Task: estimate the ωB97M-V//r2SCAN+rVV10 result for the etch step (*N)2(*NH)SiF + HF(g) + HF(g) → (*N)(*NH)SiF2 + *NH + HF(g) (HF breaking the Si-N back bond (to *N), with a second HF as the proton's relay) on β-Si3N4(0001) surface with 6.0 NH2 and 6.0 NH groups per nm² (1.50 nm² cell) (remark: not checked against measurements; a better way to the gas may need less).
Answer: reaction energy of the product desorption step 0.33 eV

Task: estimate the ωB97M-V//r2SCAN+rVV10 result for the ligand transfer Cl* + Si(CH3)3(NMe2) → NMe2* + SiCl(CH3)3, which hands NMe2 to a top Mg atom (originally bonded to 5 Cl) on MgCl2 surface with (10-14) orientation (1.56 nm² cell) (remark: not checked against measurements; includes a rearrangement after desorption).
Answer: reaction energy of the product desorption step -0.62 eV